DFT results

thortveitite-type YPS, Hf at the Y position, 1 in 6 / r²SCAN (remark: doubtful) / energy of substitution: 2.88 eV
Ba2RhAgN (P4/mmm), Au at the Ag position, 1 in 6 / r²SCAN / energy of substitution: -1.06 eV
Sn3Sb2Se6 (P-31m), Cu at the Sn position (site 2 of 2), 1 in 9 / MS-B86bl (remark: doubtful: it includes the strain energy of another functional's geometry) / energy of substitution: 1.04 eV
CdS (R3m), Bi substituting for S (site 3 of 3), 1 in 12 / GGA-PBEsol / energy of substitution: 2.87 eV
K2VCl3F (Immm), Se at the Cl position (next to 1 V), 1 in 15 / HSE (remark: not the ground state) / energy of substitution: 2.01 eV
TaSn2S4Se2, Te at the S position (next to 3 Sn) in a sheet, 1 in 12 / vdW-DF2 (remark: doubtful: it includes the strain energy of another functional's geometry) / energy of substitution: 0.67 eV
ZrSi2O6 (C2/c), As at the O position (site 3 of 3), 1 in 24 / r²SCAN+rVV10 / energy of substitution: 7.10 eV
La2PdSi3 (P6/mmm), As at the Si position, 1 in 12 / optB88-vdW (remark: doubtful: it includes the strain energy of another functional's geometry) / energy of substitution: -0.25 eV
In4Al2N5P (P3m1), O at the N position (site 5 of 5), 1 in 15 / MACE-MPA-0 (machine-learned potential) / energy of substitution: -2.48 eV
Ca2GaAl2 (C2/m), Zn at the Ga position, 1 in 6 / r²SCAN+rVV10 / energy of substitution: 0.56 eV
CdI2-type SiS2 (P-3m1), Cd substituting for Si, 1 in 9 / PET-OMat-S (machine-learned potential) (remark: doubtful: it includes the strain energy of another functional's geometry) / energy of substitution: 2.96 eV
BaAgAuS2 (C2/m), Cd at the Au position, 1 in 6 / HSE (remark: doubtful: it includes the strain energy of another functional's geometry) / energy of substitution: 1.02 eV